RbO2Cl in Cmcm, +1% biaxial strain in the (001) plane, other dimensions held by GGA-PBEsol -> mean electronic relative permittivity 2.554, long-wavelength refractive index (mean over directions) 1.598
YHgO6I in P312, constrained to the AcHgO6I lattice by GGA-PBEsol (remark: doubtful) -> mean electronic relative permittivity 4.662, long-wavelength refractive index (mean over directions) 2.159
Cu2ZnHfS4 in I-42m, under biaxial strain of -0.8% in the (001) plane by GGA-PBEsol (remark: doubtful) -> mean electronic relative permittivity 8.668, long-wavelength refractive index (mean over directions) 2.944
Ga2S2Te in I4_1md by r²SCAN+D3(BJ)-ATM -> mean electronic relative permittivity 5.832, long-wavelength refractive index (mean over directions) 2.415, birefringence (extraordinary less ordinary index) -0.082
K2ScSbTe3S in Pm, +2.4% uniaxial strain along [001], other dimensions held by r²SCAN+D3(BJ)-ATM -> mean electronic relative permittivity 8.177, long-wavelength refractive index (mean over directions) 2.860
Sr2AgO2Br in R-3m by r²SCAN+D4 -> mean electronic relative permittivity 3.631, long-wavelength refractive index (mean over directions) 1.906, birefringence (extraordinary less ordinary index) -0.021
CdZn4Te5 in R3m by GGA-PBEsol (remark: doubtful) -> mean electronic relative permittivity 9.139, long-wavelength refractive index (mean over directions) 3.023
RbK2Ag3Sb2 in R-3m by GGA-PBEsol (remark: doubtful) -> mean electronic relative permittivity 9.139, long-wavelength refractive index (mean over directions) 3.023
Ca2MgS3 in Immm by GGA-PBEsol -> mean electronic relative permittivity 5.365, long-wavelength refractive index (mean over directions) 2.316
Ga2AlAs3 in Cmc2_1 by GGA-PBEsol (remark: doubtful) -> mean electronic relative permittivity 11.65, mean lattice thermal conductivity at 300 K 26.31 W/(m K), mean lattice thermal conductivity at 300 K with a single isotope of each element 26.61 W/(m K), long-wavelength refractive index (mean over directions) 3.414
Mg2BeHgZn2Te4S2 in P1 by GGA-PBEsol (remark: doubtful) -> mean electronic relative permittivity 7.774, long-wavelength refractive index (mean over directions) 2.788
CsRbPb2Br6 in Pmn2_1 by r²SCAN -> mean electronic relative permittivity 3.668, long-wavelength refractive index (mean over directions) 1.915
Rb2InBiBr6 in R3 by GGA-PBEsol (remark: doubtful) -> mean electronic relative permittivity 5.341, long-wavelength refractive index (mean over directions) 2.311
CuNb3O8 in C2/c by GGA-PBEsol (remark: doubtful) -> mean electronic relative permittivity 10.49, long-wavelength refractive index (mean over directions) 3.239
Cd2ICl3 in Cm by r²SCAN -> mean electronic relative permittivity 3.606, long-wavelength refractive index (mean over directions) 1.899
LaTe2 in C2/m, [100] axis strained uniaxially by +1.5% by GGA-PBEsol (remark: doubtful) -> mean electronic relative permittivity 14.25, long-wavelength refractive index (mean over directions) 3.775